{"compound": "amorphous HfO₂ surface with an F coverage of 6.7 nm⁻²", "system": "reaction Hf* + F* + HBr(g) → HfBr* + HF(g) at a top Hf atom (originally bonded to 5 F and 1 O), surface area of 1.19 nm² per cell", "method": "HSE06-D3(BJ)//r²SCAN+rVV10", "remark": "not checked against measurements; one patch of a glass that a learned potential made; the surface is metastable, as it has a lower form", "energy change on ligand uptake [eV]": -0.06}